Calculations on K4SSe [P4/mmm] with DFT-PBEsol yield a low-frequency dielectric constant of 6.2.